{"compound": "Mg3CdTe4", "space_group": "P-43m", "system": "C on Mg's site, an ordered alloy", "method": "G0W0 from r²SCAN + r²SCAN+rVV10 relaxation energies", "remark": "spin-orbit coupling matters here, and is left out; the host's gap may be too narrow; not converged with the cell's size; not checked against measurements", "(2+/+) level relative to the valence band maximum [eV]": 0.94, "(+/0) level relative to the valence band maximum [eV]": 1.30}
{"compound": "In vacancy in the interfacial region between Al2O3 and the As-terminated In0.5Ga0.5As(001) substrate", "system": "5.4 Å into the In0.5Ga0.5As from interface 2, the lower As-terminated (001) face of In0.5Ga0.5As against Al2O3, at a site bonded to 4 As", "method": "HISS", "remark": "one site in one model; shallow levels aren't counted; the defect moves or rebonds away from this site", "stable defect charge at EF − EV = 0, with EV that of In0.5Ga0.5As [e]": 3, "favored charge state under n-type-limit conditions, EF = EC of In0.5Ga0.5As [e]": -1}
{"compound": "bare Ni(111) slab", "system": "C atom (in C2H6N; bonded to 3 H and N; one of 2 alike) of the adsorbed product of the step Ti(NMe2)4 → Ti(NMe2)3* + NMe2*, coverage 1.20 per nm²", "method": "r²SCAN on r²SCAN+rVV10 geometries", "remark": "the product may have lower forms", "C Bader charge (ground state) [e]": 0.34, "QTAIM charge of C in the presence of the core hole, including the hole's charge [e]": -0.77, "adsorbate Bader electron gain in the core-hole state (overstates charge transfer)": 0.61, "range of initial-state C 1s core-level shifts among like atoms (max − min) [eV]": 0.32}
{"compound": "surface reaction Ta(CH3O)3(NH2)* → Ta(CH3O)2(NH2)* + CH3O* on the N termination of ε-phase TaN(10-11)", "method": "harmonic transition-state theory on r²SCAN+rVV10//rev-vdW-DF2", "remark": "the same calculation in rev-vdW-DF2 missed its lab check on barriers", "log10(kf/s⁻¹) at 200 °C": 5.3, "log10(kf/s⁻¹) at 300 °C": 6.8, "log10(kf/s⁻¹) at 400 °C": 7.8, "log10 of the reverse rate constant in s⁻¹ at 300 °C, per site at unit coverages": 4.3}
{"compound": "interstitial Ni in a-C:H (36 at.% H)", "system": "Fermi level at mid-gap", "method": "r2SCAN meta-GGA", "remark": "not checked against measurements; the glass is a bond-switching model", "most stable charge state [e]": 0.00}
{"compound": "CH3Br adsorbed on Al-terminated D023-ZrAl3(110)", "method": "rev-vdW-DF2", "remark": "this method missed its lab check", "energy of adsorption (negative = exothermic) [eV]": -0.43, "formation energy referenced to gas-phase CH4, HBr and H2 [eV]": 0.33}
{"compound": "Co migration along the Σ5 (210)[001] symmetric tilt grain boundary in fcc Rh", "method": "RPBE", "remark": "the same calculation in r2SCAN missed its lab check", "vacancy-mediated migration barrier of substitutional Co on Rh sites along [001], as an Co–vacancy pair [eV]": 1.17, "vacancy-mediated migration barrier of substitutional Co on Rh sites along [1-20], as an Co–vacancy pair [eV]": 1.43, "Em(Co_i) along [001], interstitial or interstitialcy [eV]": 1.17, "Em(Co_i) along [1-20], interstitial or interstitialcy [eV]": 1.68}
{"compound": "bare cobalt (0001) substrate", "system": "band of the C-C stretch of CH bonded to two C (mixed with the bend of CH bonded to two C; bend of CH bonded to two C and two Co; the 3rd highest in wavenumber of 4 such; one mode per cell) at the reacting site after the step aniline → NHPh* + H* (aniline dissociates at a bond to H), 0.8 nm² cell", "method": "r²SCAN+rVV10", "remark": "such values missed their lab check in r2SCAN+rVV10; the product may have lower forms", "harmonic vibrational wavenumber ν̃ [cm^-1]": 1003}
{"compound": "zinc-blende Si0.5Ge0.5", "system": "substitutional Pt impurity at the Si site (Pt_Si), an ordered alloy, charge +1, spin 1/2, about C3v symmetry, nucleus: Si with 4 Ge at 2.39 to 2.41 Å, 4.02 Å from the atom with the most spin, mean of 3 alike", "method": "HSE06 hybrid DFT", "remark": "sensitive to the k-mesh", "atomic spin population (Voronoi partitioning) [electrons]": 0.039, "net s-electron spin within the atom's projector augmented-wave sphere [electrons]": 0.003, "atomic p spin population ρp (PAW sphere) [electrons]": 0.015, "d-orbital spin population in the atom's PAW sphere [electrons]": 0.001}
{"compound": "zinc-blende InP", "space_group": "F-43m", "system": "Mg on In's site next to P on In's site, charge 0, C1 symmetry, local vibrational mode: the 4th highest of 12 found about its light atoms", "method": "r2SCAN meta-GGA", "remark": "further local modes may be missing; may lie within the host's longitudinal optical band", "fraction of the mode's kinetic energy localized on the defect's P atom": 0.17, "fraction of the mode's kinetic energy localized on the defect's Mg atom": 0.17, "kinetic energy distribution (KED) fraction for one phosphorus atom 2.55 Å from the defect's magnesium": 0.12, "higher of the kinetic energy distribution (KED) fractions for the 2 phosphorus atoms 2.51 Å from the defect's magnesium": 0.08, "E_kin(atom)/E_kin(mode) for one P at 2.31 Å from the defect P": 0.08, "squared amplitude of the normalised mass-weighted eigenvector on a P atom 2.51 Å from the defect Mg, smaller of 2 such values": 0.06}
{"compound": "an O vacancy with added NH near the interface of amorphous HfO2 on amorphous InGaZn4O7", "system": "0.2 Å into the amorphous HfO2 from interface 1", "method": "HSE06 hybrid DFT", "remark": "one site in one model; the defect moves or rebonds away from this site; a lower structure may be missing; the passivant doesn't stay bonded at the defect; includes a wider rearrangement of the stack; not checked against measurements", "passivation reaction energy (negative if exothermic) exchanging atoms with N2 molecules and H2 molecules, Fermi level at mid-gap of amorphous InGaZn4O7 [eV]": 1.46}
{"compound": "TiAlN2", "space_group": "I4_1/amd, tetragonal", "system": "migration of the C interstitial, at rest C takes a site of N and pushes that atom out, in the fastest direction, within the (001) plane", "method": "r²SCAN+rVV10 + harmonic transition-state theory on rescaled r²SCAN geometries and vibrations", "remark": "not checked against measurements; most of the impurity would be trapped at vacancies, so a measured diffusivity would be lower", "log10 of the diffusion coefficient in m²/s at 100 °C": -33.1, "log10 of the diffusion coefficient in m²/s at 400 °C": -21.4, "log10 of the diffusion coefficient in m²/s at 800 °C": -16.0, "activation energy for diffusion from the Arrhenius slope at 400 °C [eV]": 1.94, "log10 of the diffusion pre-exponential factor D0 (m²/s) at 400 °C": -6.9}